SiO$_2$/Si$_3$N$_4$ interface, N atom (bonded to 3 Si at 1.68 to 1.75 Å; 2.7 Å from the defect's centre; 1.4 Å into the amorphous Si3N4 from the interface) at an N dangling bond (backed by two Si) with Se in place of the N (charge -2; 3.7 Å into the amorphous Si3N4 from the interface) in a stack
functional: r2SCAN ΔSCF on HSE06 geometries
remark: atoms' shifts narrowly missed their lab check; one small model of the interface; atoms move off their sites
XPS binding-energy shift of N 1s from the same atom's defect-free value: -2.82 eV

bare Mo(110) slab, C atom (bonded to 2 H, N and C; one of 4 alike) of intact adsorbed Hf(NEtMe)4, surface concentration Γ = 0.65 nm⁻²
functional: RPBE ΔSCF on r2SCAN+rVV10 geometries
remark: not checked against measurements
core-level C 1s binding-energy shift (relative to C bonded to 2 H, N and C in gaseous Hf(NEtMe)4, after adding the adsorbate-free surface's work function): -0.72 eV

surface reaction HCOOH(ads) + O(ads) → HCOO(ads) + OH(ads) on Ru(0001) bearing 9.8 preadsorbed O per nm², simulation cell of 1.02 nm² in the surface plane
functional: harmonic transition-state theory on r2SCAN+rVV10//rev-vdW-DF2
remark: the same calculation in rev-vdW-DF2 missed its lab check on clean surfaces' barriers; the saddle is mainly another motion than the bond's breaking; may be too fast, as any rise to the separated fragments isn't counted
lg(k$_{rev}$/s⁻¹) at 300 °C, site-normalised, unit coverages: 5.1

In on Nb's site in amorphous Ni60Nb40, mean over sites
functional: DFT (r2SCAN)
remark: this method missed its lab check; a learned potential made the glass; only 2 sites gave a value; sites were chosen for an easy hop of the host's atom
activation energy of the vacancy hop relative to that of Nb itself (difference in barriers minus vacancy binding): -0.46 eV

alpha-aluminum(III) oxide, O–Si defect pair (O$_\text{i}$–Si$_\text{Al}$), defect charge -1, C1 point symmetry
functional: RPBE at r2SCAN's lattice
average Si–O bond length (3 bonds of the defect Si, 80-site supercell, single k-point): 1.727 Å
average O–Al bond length (3 bonds of the defect O, 80-site supercell, single k-point): 1.904 Å

perovskite compound KNbO$_3$, film orientation (110), biaxial strain -2%, space group Amm2 (No. 38), pseudocubic frame with a ≤ b
functional: DFT (PBEsol)
remark: the same calculation in r2SCAN+rVV10 missed its lab check; the cell is polar, so this may be a frozen ferroelectric's response; r2SCAN+rVV10 missed a lab check of how strain shifts anatase's soft mode
polar soft-mode frequency ω$_{SM}$ along a: 230 cm⁻¹
soft-mode frequency along the b axis: 230 cm⁻¹
soft-mode wavenumber along c: 113 cm⁻¹
relative weight of the soft mode in the phonon part of the permittivity (E ∥ a): 0.32
fractional soft-mode contribution to ε$_{ion}$ along b: 0.32
c-axis soft-mode contribution normalized to the c-axis ionic dielectric constant: 0.95

low-cristobalite SiO$_2$(101) (single-silanol coverage: 4.9 nm⁻²), band of the bend of OH bonded to Hf (mixed with the Hf-O stretch of OH bonded to Hf; torsion of OH bonded to Si; one mode per cell) at the reacting site after the step Hf-O-H* + InMe3 → Hf-O-InMe2* + CH4 (earlier: HfCl4 binds at O-H and loses Cl as HCl, then H2O replaces the grafted group's Cl with OH, releasing HCl (three times)), lateral cell size 1.6 nm²
functional: DFT (PBEsol)
remark: not checked against measurements; noisy force constants; the product may have lower forms; rough, from few k-points
in-plane infrared intensity I$_x$ + I$_y$ per cell: 210 km/mol

bixbyite diindium trioxide, vacancy–Mg defect pair (Vac$_\text{In}$–Mg$_\text{In}$), at In sites with 6 O neighbors (average 2.18 Å) and 6 O neighbors (average 2.19 Å), spin moment 0 μB in the -2 charge state and 1 μB in the -3 charge state, with the -2 charge state in a metastable structure
functional: hybrid DFT (HSE06)
remark: one charge is never the lowest (negative U); a lower electronic state was found; the pair isn't bound at some charges; one vibration describes it poorly; the host also self-traps holes; from an extrapolated curve; such barriers missed their lab check, and real ones can be far lower
activation barrier for capture of a hole at charge -3, Marcus model: 0.08 eV